Calculated properties

| crystal | symmetry | system | theory | remark | result |
|---|---|---|---|---|---|
| Si dangling bond (backed by two O and one Ge) near the interface of SiO2 on Ge(001) | - | 1.1 Å into the amorphous SiO2 from interface 2, total charge +1, reaction: Si-H + H on an anion → bare Si + H2 | HISS | one path at one site in one model; the bonds that change differ from those named; the reactants have a lower arrangement; the same calculation in HSE06 missed its lab check | initial state (IS) energy with the noninteracting neutral dangling bond, H2 gas molecule and Ge valence-band-edge hole as the reference -0.90 eV |
| CHC(C)O* → CCO* + CH* on Rh(211) precovered with 16.9 O atoms/nm² | - | A = 1.07 nm² | RPBE//rev-vdW-DF2 | not checked against measurements; the surface itself rearranges; the layer rearranges into a higher form than its reference, and a lower one may exist; an adsorbed state may be short-lived; the layer rearranges into a lower form than its reference; the layer has a lower arrangement that the search missed; may include a further rebuilding of the surface; the layer is metastable | ΔE_rxn (species adsorbed separately) -0.60 eV |
| one Si atom on free-standing graphene with a divacancy | - | - | HSE06-D3(BJ) on r²SCAN+rVV10 geometries | r2SCAN+rVV10 missed the one such barrier measured; only between two bound sites, not for getting free; partly strain, at r2SCAN+rVV10's lattice constant | barrier to pass through the sheet from its deepest site 5.95 eV |
| the gas-phase reaction Si2H6 + H2O → SiH3(OH) + SiH4 | - | - | ωB97M-V//PBE0-D3(BJ) | not checked against measurements; the barrier from the reactants' complex may be much higher | ΔH‡ (298 K), one step, relative to separated reactants 158.7 kJ/mol; single-step Gibbs energy of the transition state relative to separated reactants at 298 K and 1 bar 197 kJ/mol; single-step Gibbs energy of the transition state relative to separated reactants at 500 K and 1 bar 223 kJ/mol; single-step Gibbs energy of the transition state relative to separated reactants at 700 K and 1 bar 249 kJ/mol |
| a-InGaZnO (In:Ga:Zn = 1:3:2) | - | O atom (neighbours Ga at 1.87 Å (which has 4 O), Ga at 1.92 Å (3 O), In at 2.09 Å (5 O); 2.3 Å from the defect) at an O vacancy (charge 0; the missing O was bonded to 1 In, 1 Ga and 1 Zn; nearest metals Ga at 1.4 Å, Zn at 1.6 Å, In at 2.4 Å, Ga at 3.1 Å and In at 3.4 Å), broadening width 1 eV, energies corrected to reproduce the experimental peak in ZnO | r²SCAN with half a core hole | such values missed their lab check; a learned potential made the glass | O K-edge onset energy (σ = 0.25 Mb) 531.37 eV; spectral centroid E_c of the oxygen K-edge absorption in the range 528 to 548 eV 538.93 eV; X-ray absorption peak energy E_p (O K edge, 1st of 3 peaks) 534.8 eV; O K-edge absorption peak energy (2nd of 3 peaks) 538.9 eV; hν at O K-edge XAS peak 3 of 3 545.9 eV |
| the reaction Al(C2H5)I2* → Al(C2H5)I* + I* on Al-terminated Al3Ta(110) | - | - | rev-vdW-DF2 | this method puts whole depositions too far uphill | ΔE_rxn (species adsorbed separately) 0.27 eV |
| gaseous [AlMe2(OiPr)]2 | - | - | PBE0-D3(BJ) | - | molecular dipole moment 0.08 D; HOMO energy, E_HOMO -6.90 eV; calculated E_gap (HOMO-LUMO) 6.58 eV; zero-point vibrational energy 898.6 kJ/mol; S⦵(298 K) 652 J/(mol K); harmonic wavenumber of the most intense infrared absorption 716 1/cm |
| clean W(110) compared with amorphous SiO2 with an OH density of 4.1 nm⁻² | - | initial uptake of tricarbonyl(1,3-cyclohexadiene)ruthenium with no inhibitor, precursor partial pressure 10 Pa | transition-state theory on rev-vdW-DF2//r²SCAN+rVV10 (no better than guessing on published processes) | this method missed its lab check on sticking probabilities; first steps on ideal surfaces, not a film's selectivity; one patch of a glass that a learned potential made; the limits are for a further step that takes 1 s or no time; the slab has a lower form; this approach missed its lab check on selectivity; uptake on SiO2 may be too low; uptake on W(110) may be too high | lower estimate of log10 of the relative uptake rate, W(110) vs. SiO2, at T = 150 °C 5.1; lower estimate of log10 of the relative uptake rate, W(110) vs. SiO2, at T = 250 °C 5.2; lower estimate of log10 of the relative uptake rate, W(110) vs. SiO2, at T = 350 °C 5.3; upper limit of log10 of the uptake rate on W(110) over that on SiO2 at 150 °C 14.5; upper limit of log10 of the uptake rate on W(110) over that on SiO2 at 250 °C 14.6; upper limit of log10 of the uptake rate on W(110) over that on SiO2 at 350 °C 12.9 |
| ordered Hf0.5Zr0.5O2 | Cmmm, #65 | C atom occupying an O lattice site (CO), Wyckoff site 4g with 1 Hf and 2 Zr neighbors at an average distance of 2.10 Å | r2SCAN | - | QTAIM charge of the C atom with the defect in the +4 charge state 1.12 e; QTAIM charge of the C atom with the defect in the +3 charge state 0.53 e; QTAIM charge of the C atom with the defect in the -1 charge state -1.51 e; QTAIM charge of the C atom with the defect in the -2 charge state -1.82 e |
| isolated Be⁰–Tc⁰ atom pair | - | lowest state identified, atoms colliding head-on, vs. initial relative kinetic energy | scalar-relativistic MP2 | not checked against measurements | closest-approach distance at 1 eV 1.628 Å; closest-approach distance at 3 eV 1.455 Å; closest-approach distance at 10 eV 1.229 Å; closest-approach distance at 30 eV 1.000 Å; closest-approach distance at 100 eV 0.758 Å; closest-approach distance at 300 eV 0.543 Å |
| titanium monoaluminide | P4/mmm, #123 | random substitution of aluminum by titanium, concentration 6% on the aluminum sublattice, 2.9 per 100 sites overall | r²SCAN on PBEsol geometries | - | Fermi-level DOS per atom 0.84 states/(eV atom) |
| loss of O⁻ from TaOI2 on gas-phase electron attachment to leave neutral TaI2 | - | - | PBE0-D3(BJ)//ωB97X-D3(BJ) | not checked against measurements; a ground state's spin is unsure | thermodynamic threshold (T = 0 K) 6.59 eV |